1. Ba3HfTi2O9 (space group Amm2): DFT (r2SCAN) formation energy -3.6 eV/atom
2. CSi2O6 (space group C2): DFT (r2SCAN) formation energy -2.3 eV/atom
3. FeCuMn4O8 (space group F-43m): DFT (PBEsol) formation energy -1.5 eV/atom
4. SiO2 (space group I41/amd): RPBE (remark: doubtful: it includes the strain energy of another functional's geometry) formation energy -2.4 eV/atom [experimental value: SiO2 (cristobalite): formation enthalpy = -909.5 kJ/mol (298 K)]
5. Ga3Al2N3As2 (space group R3m): DFT (r2SCAN) (remark: doubtful: it includes the strain energy of another functional's geometry) formation energy -0.4 eV/atom
6. MgZnO2 (space group P3m1), P3m1 ordered phase, 33% dissimilar pairs: DFT (PBE) formation energy -2.0 eV/atom
7. InGa3AlN5 (space group Cm): SevenNet-l3i5+D3(BJ) (machine-learned potential) formation energy -0.6 eV/atom
8. WSiC2 (space group P3m1): PET-OMat-S (machine-learned potential) formation energy 0.2 eV/atom
9. CaBaZr2O6 (space group P4mm): DFT (r2SCAN) (remark: doubtful: it includes the strain energy of another functional's geometry) formation energy -3.5 eV/atom
10. Mo2S3Te (space group Imm2): PBE+D3(BJ) formation energy -0.8 eV/atom
11. PbSiGe2 (space group Pmm2): MACE-MPA-0 (machine-learned potential) formation energy 0.2 eV/atom
12. Ga5AlPAs5 (space group Pm): PET-OMat-S (machine-learned potential) formation energy -0.4 eV/atom
13. ThCr2Si2-type BaCo2As2, FM: DFT (PBE) formation energy -0.6 eV/atom
14. GeSi2O6 (space group C2): LAK (remark: doubtful: it includes the strain energy of another functional's geometry) formation energy -2.6 eV/atom
15. W4STe7 (space group P3m1): rev-vdW-DF2 formation energy -0.1 eV/atom
16. Co2GeSi (space group Pmn21): DFT (r2SCAN) (remark: doubtful: it includes the strain energy of another functional's geometry) formation energy -0.2 eV/atom
17. Ta2Nb2CN3 (space group P3m1): PET-OMat-S (machine-learned potential) formation energy -1.0 eV/atom
18. SnGeSi10 (space group Cm): DFT (PBEsol) (remark: doubtful: it includes the strain energy of another functional's geometry) formation energy 0.1 eV/atom
19. SrBaHf2O6 (space group Fm-3m): DFT (PBE) formation energy -3.4 eV/atom
20. Mo2CrN3 (space group R-3c): MACE-MPA-0 (machine-learned potential) formation energy -0.4 eV/atom
21. AlNbAs2Br2 (space group P2/m): PBE+D3(BJ) formation energy -0.3 eV/atom
22. ZrTiGe2 (space group Pmmn): PET-MAD-S 1.6 (machine-learned potential) formation energy -0.6 eV/atom
23. K3AgCr2O8 (space group P-3m1): DFT (r2SCAN) (remark: doubtful: it includes the strain energy of another functional's geometry) formation energy -1.9 eV/atom
24. Mg4PbSiO8 (space group F-43m): DFT (PBEsol) formation energy -2.4 eV/atom
25. In2Si2O7 (space group C2/m): revTPSS (remark: doubtful: it includes the strain energy of another functional's geometry) formation energy -2.3 eV/atom
26. Cs2SnGeCl6 (space group Pm): DFT (PBEsol) formation energy -1.4 eV/atom
27. AlIn5P6 (space group Cm): AM05 (remark: doubtful: it includes the strain energy of another functional's geometry) formation energy -0.3 eV/atom
28. Fe4CoPd (space group Pm): DFT (PBEsol) formation energy 0.1 eV/atom
29. Cs4HfSnCl12 (space group R-3m): DFT (PBE) (remark: doubtful: it includes the strain energy of another functional's geometry) formation energy -1.8 eV/atom
30. SnSiGe2 (space group P3m1), P3m1 order with 17% unlike pairs: PET-OMAD-S (machine-learned potential) formation energy 0.1 eV/atom
31. Ti2TaRh6Pt3 (space group Pmm2): DFT (LDA) formation energy -0.8 eV/atom
32. In5PAsSb3 (space group R3m): DFT (PBEsol) formation energy -0.1 eV/atom